According to r2SCAN+rVV10, the reaction O-H* + HfBr4 → O-HfBr3* + HBr (first ligand exchange) on hydroxylated (101) surface of α-cristobalite SiO2, 4.9 OH nm⁻², all single silanols (surface supercell of 1.63 nm²) (remark: not checked against measurements) has an energy of adsorption before reaction, with negative values for bound states of -1.11 eV, a reaction energy with both reactants and products at infinite separation of -0.53 eV, an energy change from the separated reactants to the separated products, at the energetically preferred site found of -0.63 eV, a reaction energy ΔE, separated reactants → adsorbed products (before desorption) of -0.80 eV and a desorption energy of the gaseous product of 0.26 eV.